First-principles data

With r²SCAN, we obtain for orthorhombic HfAu<sub>2</sub>BaS<sub>4</sub> (#23) a conduction-band effective mass of 0.54 m0.
Calculations on CoPt2Ni5 (I4/mmm) (-0.75% uniaxial strain along [001]) with GGA-PBEsol yield a net spin moment of 0.69 μB/atom.
With TPSS, we obtain for HfGeSi2O8 (P3) (+1.6% biaxial strain in the (0001) plane) (remark: doubtful) a directionally averaged hole effective mass (harmonic mean) of 2.363 m0.
With GGA-PBEsol, we obtain for monoclinic Au<sub>2</sub>InLuBa<sub>2</sub>Te<sub>6</sub> (#12) a mean distance d<sub>avg</sub> of the 6 nearest atoms from the In site of 2.987 Å.
Calculations on orthorhombic Pt<sub>4</sub>Ti<sub>2</sub>HfSb<sub>4</sub> (#40) with GGA-PBEsol (remark: doubtful: it relaxed to a cell whose proportions differ from the given one's by over 8%) yield a directionally averaged hole effective mass (harmonic mean) of 0.488 m0 and a total-energy difference E − E(ordered I-42m) of -2.877 meV/atom.
With r²SCAN, we obtain for cubic In<sub>5</sub>CaO<sub>8</sub> (#216) a D<sub>calc</sub> of 6.135 g/cm³, an average nearest-neighbour interatomic distance of 2.192 Å, a lattice parameter a of 9.297 Å and a mean distance d<sub>avg</sub> of the 4 nearest atoms from the Ca site of 2.242 Å.
Calculations on LiBGeO4 (I-4) (-0.5% biaxial strain in the (110) plane) with PBEsol+D3(BJ) yield a calculated direct gap E<sub>g</sub>,dir of 5.039 eV.
With DD-r²SCANH, we obtain for Al3N2As (Cmc21) (+1.5% biaxial strain in the (001) plane) a calculated direct gap E<sub>g</sub>,dir of 3.248 eV.